First-principles data

| crystal | case | functional | remark | result |
|---|---|---|---|---|
| reaction Ru(cyclo[C(CHCH3)CHCHCHCH])(EtCp)* → Ru(EtCp)* + cyclo[C(CHCH3)CHCHCHCH]* on Ru/Si-terminated CsCl-type RuSi(110) | - | harmonic transition-state theory on r2SCAN+rVV10//rev-vdW-DF2 | the same calculation in rev-vdW-DF2 missed its lab check on barriers | log10 of the forward rate constant in s⁻¹ at 200 °C 10.2; log10 of the forward rate constant in s⁻¹ at 300 °C 10.8; log10 of the forward rate constant in s⁻¹ at 400 °C 11.1; log10 of the site-normalized backward rate constant in s⁻¹ at unit coverages, 300 °C 2.7 |
| MoNCl4(ad) → MoNCl3(ad) + Cl(ad) on β-Mo2N(001) (Mo/N-terminated) | - | harmonic transition-state theory on RPBE//rev-vdW-DF2 | - | log10 of the forward rate constant in s⁻¹ at 200 °C -0.2; log10 of the forward rate constant in s⁻¹ at 300 °C 2.0; log10 of the forward rate constant in s⁻¹ at 400 °C 3.5; log10 of the site-normalized backward rate constant in s⁻¹ at unit coverages, 300 °C -5.5 |
| the reaction CH3CH2CH3* → CH3CH2CH2* + H* on Mo(111) | - | harmonic transition-state theory on optB88-vdW//rev-vdW-DF2 | the same calculation in rev-vdW-DF2 missed its lab check on barriers | log10 of the forward rate constant in s⁻¹ at 200 °C 7.0; log10 of the forward rate constant in s⁻¹ at 300 °C 8.0; log10 of the forward rate constant in s⁻¹ at 400 °C 8.6; log10 of the site-normalized backward rate constant in s⁻¹ at unit coverages, 300 °C 4.7; log10 of the reactive uptake coefficient per gas-surface collision at T = 300 °C -3.8 |
| NH3* → NH2* + H* on Ru(0001) | - | harmonic transition-state theory on optB88-vdW//rev-vdW-DF2 | the same calculation in rev-vdW-DF2 missed its lab check on barriers | log10 of the forward rate constant in s⁻¹ at 200 °C 0.4; log10 of the forward rate constant in s⁻¹ at 300 °C 2.5; log10 of the forward rate constant in s⁻¹ at 400 °C 3.9; log10 of the site-normalized backward rate constant in s⁻¹ at unit coverages, 300 °C 1.2; log10 of the reactive uptake coefficient per gas-surface collision at T = 300 °C -3.3 |
| HCO* → CO* + H* on Ir(211) | - | harmonic transition-state theory on r2SCAN+rVV10//rev-vdW-DF2 | the same calculation in rev-vdW-DF2 missed its lab check on barriers; the saddle is mainly another motion than the bond's breaking | log10 of the forward rate constant in s⁻¹ at 200 °C 8.3; log10 of the forward rate constant in s⁻¹ at 300 °C 9.3; log10 of the forward rate constant in s⁻¹ at 400 °C 10.0; log10 of the site-normalized backward rate constant in s⁻¹ at unit coverages, 300 °C -3.5 |
| Mo(OH)Cl4* dissociation to MoCl4* + OH* on Mo3Si(110)-Si | - | harmonic transition-state theory on optB88-vdW//rev-vdW-DF2 | the same calculation in rev-vdW-DF2 missed its lab check on barriers | log10 of the forward rate constant in s⁻¹ at 200 °C 11.0; log10 of the forward rate constant in s⁻¹ at 300 °C 11.3; log10 of the forward rate constant in s⁻¹ at 400 °C 11.6; log10 of the site-normalized backward rate constant in s⁻¹ at unit coverages, 300 °C 8.6 |
| the reaction Ti(CH2)(CH3)* → Ti(CH3)* + CH2* on Al-terminated Al3Ti(110) | - | harmonic transition-state theory on rev-vdW-DF2 | this method missed its lab check on barriers; the saddle has no imaginary mode on a rigid slab | log10 of the forward rate constant in s⁻¹ at 200 °C 3.7; log10 of the forward rate constant in s⁻¹ at 300 °C 5.6; log10 of the forward rate constant in s⁻¹ at 400 °C 6.9; log10 of the site-normalized backward rate constant in s⁻¹ at unit coverages, 300 °C 10.0 |
| breakdown of CHCO already adsorbed on nickel (111) into CH* and CO* | - | harmonic transition-state theory on rev-vdW-DF2 | this method missed its lab check on barriers | log10 of the forward rate constant in s⁻¹ at 200 °C 10.2; log10 of the forward rate constant in s⁻¹ at 300 °C 10.8; log10 of the forward rate constant in s⁻¹ at 400 °C 11.2; log10 of the site-normalized backward rate constant in s⁻¹ at unit coverages, 300 °C 3.1 |
| splitting of chemisorbed CH3NH into adsorbed CH3N and a hydrogen adatom on Si-terminated NbSi2(10-12) | - | harmonic transition-state theory on RPBE//rev-vdW-DF2 | - | log10 of the forward rate constant in s⁻¹ at 200 °C 1.6; log10 of the forward rate constant in s⁻¹ at 300 °C 3.7; log10 of the forward rate constant in s⁻¹ at 400 °C 5.2; log10 of the site-normalized backward rate constant in s⁻¹ at unit coverages, 300 °C 2.8 |
| reaction TiF* + H* → Ti* + HF* on Al-terminated γ-TiAl(110) | - | harmonic transition-state theory on rev-vdW-DF2 | this method missed its lab check on barriers; the saddle is only one stage's, and another may be higher; DFT didn't follow the whole path | log10 of the site-normalized forward rate constant in s⁻¹ at unit coverages, 200 °C -13.9; log10 of the site-normalized forward rate constant in s⁻¹ at unit coverages, 300 °C -9.1; log10 of the site-normalized forward rate constant in s⁻¹ at unit coverages, 400 °C -5.8; log10 of the site-normalized backward rate constant in s⁻¹ at unit coverages, 300 °C 12.3 |
| the reaction H2O* + Cl* → HCl* + OH* on Al/Sc-terminated Al3Sc(111) | - | harmonic transition-state theory on optB88-vdW//rev-vdW-DF2 | the same calculation in rev-vdW-DF2 missed its lab check on barriers | log10 of the site-normalized forward rate constant in s⁻¹ at unit coverages, 200 °C 3.4; log10 of the site-normalized forward rate constant in s⁻¹ at unit coverages, 300 °C 4.7; log10 of the site-normalized forward rate constant in s⁻¹ at unit coverages, 400 °C 5.6; log10 of the site-normalized backward rate constant in s⁻¹ at unit coverages, 300 °C 9.0 |
| CH3CH2CH2* → CH3CHCH2* + H* on Al/Rh-terminated RhAl(110) | - | harmonic transition-state theory on RPBE//rev-vdW-DF2 | - | log10 of the forward rate constant in s⁻¹ at 200 °C 7.6; log10 of the forward rate constant in s⁻¹ at 300 °C 8.5; log10 of the forward rate constant in s⁻¹ at 400 °C 9.2; log10 of the site-normalized backward rate constant in s⁻¹ at unit coverages, 300 °C 4.9 |
| breakdown of Rh(CO)4 already adsorbed on rhodium (111) into Rh(CO)3* and CO* | - | harmonic transition-state theory on r2SCAN+rVV10//rev-vdW-DF2 | the same calculation in rev-vdW-DF2 missed its lab check on barriers; a ligand is bound by another atom than usual; no saddle, as the path falls straight to the products; the slab's lower magnetic state isn't used | log10 of the forward rate constant in s⁻¹ at 200 °C 12.3; log10 of the forward rate constant in s⁻¹ at 300 °C 12.3; log10 of the forward rate constant in s⁻¹ at 400 °C 12.4 |
| CH3CCHC(CH3)O* → CH3CCHCCH3* + O* on Al/Ni-terminated NiAl(110) | - | harmonic transition-state theory on rev-vdW-DF2 | this method missed its lab check on barriers | log10 of the forward rate constant in s⁻¹ at 200 °C 9.2; log10 of the forward rate constant in s⁻¹ at 300 °C 10.0; log10 of the forward rate constant in s⁻¹ at 400 °C 10.5; log10 of the site-normalized backward rate constant in s⁻¹ at unit coverages, 300 °C 5.9 |
| CH2CHCH2O* + O* → CHCHCH2O* + OH* on Co(0001) | - | harmonic transition-state theory on optB88-vdW//rev-vdW-DF2 | the same calculation in rev-vdW-DF2 missed its lab check on barriers | log10 of the site-normalized forward rate constant in s⁻¹ at unit coverages, 200 °C 0.8; log10 of the site-normalized forward rate constant in s⁻¹ at unit coverages, 300 °C 3.0; log10 of the site-normalized forward rate constant in s⁻¹ at unit coverages, 400 °C 4.5; log10 of the site-normalized backward rate constant in s⁻¹ at unit coverages, 300 °C 6.0 |
| the reaction CF2* → CF* + F* on W(110) | - | harmonic transition-state theory on r2SCAN+rVV10//rev-vdW-DF2 | the same calculation in rev-vdW-DF2 missed its lab check on barriers; no saddle, as the path falls straight to the products | log10 of the forward rate constant in s⁻¹ at 200 °C 11.2; log10 of the forward rate constant in s⁻¹ at 300 °C 11.4; log10 of the forward rate constant in s⁻¹ at 400 °C 11.6; log10 of the site-normalized backward rate constant in s⁻¹ at unit coverages, 300 °C -10.8 |
| reaction COH* → OH* + C* on Ni/Si-terminated NiSi(010) (axes b < a < c) | - | harmonic transition-state theory on r2SCAN+rVV10//rev-vdW-DF2 | the same calculation in rev-vdW-DF2 missed its lab check on barriers | log10 of the forward rate constant in s⁻¹ at 200 °C 9.2; log10 of the forward rate constant in s⁻¹ at 300 °C 9.8; log10 of the forward rate constant in s⁻¹ at 400 °C 10.2; log10 of the site-normalized backward rate constant in s⁻¹ at unit coverages, 300 °C -3.3 |
| ring-opening of surface-bound cyclo[CCCHCHCH] into CCHCHCHC* on the aluminum/cobalt-terminated (110) facet of CoAl | - | harmonic transition-state theory on RPBE//rev-vdW-DF2 | - | log10 of the forward rate constant in s⁻¹ at 200 °C 7.3; log10 of the forward rate constant in s⁻¹ at 300 °C 8.3; log10 of the forward rate constant in s⁻¹ at 400 °C 9.0; log10 of the reverse rate coefficient in s⁻¹ at 300 °C -2.5 |
| formation of Co(CO)* and CH2CHCH2* from Co(CH2CHCH2)(CO)* on the Co/Si-terminated (100) facet of CoSi already carrying 12.8 Si adatoms per nm² | 1.17 nm² of surface per periodic cell | harmonic transition-state theory on rev-vdW-DF2 | this method missed its lab check on clean surfaces' barriers; the surface itself rearranges; the layer rearranges into a higher form than its reference, and a lower one may exist | log10 of the forward rate constant in s⁻¹ at 200 °C 3.4; log10 of the forward rate constant in s⁻¹ at 300 °C 5.2; log10 of the forward rate constant in s⁻¹ at 400 °C 6.4; log10 of the site-normalized backward rate constant in s⁻¹ at unit coverages, 300 °C -0.9 |
| reaction CN* → C* + N* on Si-terminated CoSi2(111) precovered with 16.1 Si per nm² | 1.12 nm² of surface per periodic cell | harmonic transition-state theory on RPBE//rev-vdW-DF2 | the saddle has no imaginary mode on a rigid slab; the surface itself rearranges | log10 of the forward rate constant in s⁻¹ at 200 °C -14.7; log10 of the forward rate constant in s⁻¹ at 300 °C -10.2; log10 of the forward rate constant in s⁻¹ at 400 °C -7.0 |
| the reaction CH3C* → CH2C* + H* on Si-terminated hexagonal MoSi2(10-11) | - | harmonic transition-state theory on RPBE//rev-vdW-DF2 | - | log10 of the forward rate constant in s⁻¹ at 200 °C 8.1; log10 of the forward rate constant in s⁻¹ at 300 °C 8.8; log10 of the forward rate constant in s⁻¹ at 400 °C 9.4; log10 of the site-normalized backward rate constant in s⁻¹ at unit coverages, 300 °C 8.2 |
| Al(CH3)2Cl* + TaI5* → Al(CH3)2ClI* + TaI4* on Al3Ta(110) (Al termination) | - | harmonic transition-state theory on optB88-vdW//rev-vdW-DF2 | the same calculation in rev-vdW-DF2 missed its lab check on barriers; close to its periodic image, so may depend on the cell's size; further bonds break past the saddle | log10 of the site-normalized forward rate constant in s⁻¹ at unit coverages, 200 °C 2.9; log10 of the site-normalized forward rate constant in s⁻¹ at unit coverages, 300 °C 4.4; log10 of the site-normalized forward rate constant in s⁻¹ at unit coverages, 400 °C 5.5; log10 of the site-normalized backward rate constant in s⁻¹ at unit coverages, 300 °C -6.1 |
| decomposition of adsorbed cyclo[CH(SiCl)CHCHCHCH] to surface-bound cyclopentadienyl and SiCl on the silicon-terminated (021) face of C49-TiSi2 (lattice constants a < c < b) | - | harmonic transition-state theory on rev-vdW-DF2 | this method missed its lab check on barriers | log10 of the forward rate constant in s⁻¹ at 200 °C 7.3; log10 of the forward rate constant in s⁻¹ at 300 °C 8.5; log10 of the forward rate constant in s⁻¹ at 400 °C 9.4; log10 of the site-normalized backward rate constant in s⁻¹ at unit coverages, 300 °C 6.6 |
| surface reaction Ta(CH3)2NCl2(ads) + H(ads) → Ta(CH3)NCl2(ads) + CH4(ads) on N-terminated ε-TaN(10-11) | - | harmonic transition-state theory on r2SCAN+rVV10//rev-vdW-DF2 | the same calculation in rev-vdW-DF2 missed its lab check on barriers; a lower path, on which other bonds change too, may exist; a much lower path may exist | log10 of the site-normalized forward rate constant in s⁻¹ at unit coverages, 200 °C -7.1; log10 of the site-normalized forward rate constant in s⁻¹ at unit coverages, 300 °C -3.5; log10 of the site-normalized forward rate constant in s⁻¹ at unit coverages, 400 °C -1.0; log10 of the site-normalized backward rate constant in s⁻¹ at unit coverages, 300 °C -5.9 |